Simulation summary

- Ga₂LiZn (P2/m, monoclinic), in the LiCdGa₂ lattice: DFT (r2SCAN) mean bond length between the Zn site and its 12 nearest neighbours 2.922 Å
- Pt2NiZn (C2/m): DFT (LDA) mean bond length between the Zn site and its 12 nearest neighbours 2.663 Å